DFT results

r²SCAN predicts that Rb3AgAu3 (space group Cmcm) has a ratio of the second-largest to the largest principal plasma energy of 0.63, a flat-surface solar absorptance of 57 %, a localised surface plasmon Q factor (−ε_1/ε_2) for 1064 nm light of 0.32, a reflectance (1064 nm) of 46 % and a 1064 nm reflectivity contrast between light polarizations of 39 points.
r2SCAN+rVV10 gives PoTe2 (space group P-3m1) a formation energy per atom of -0.02 eV per atom.